First-principles data

Q: What does DFT (PBEsol) give for aluminum on the iridium sublattice at the asymmetric Σ75 boundary between (3 -4 0) and (2 -11 10) grains of CsCl-type IrAl misoriented by 52.2° (areal antisite concentration of 1.49 nm⁻², lowest-energy geometry obtained) (remark: not checked against measurements)?
A: The segregation energy from a substitutional site in bulk IrAl (negative if bound) (mean per antisite atom) is -2.48 eV.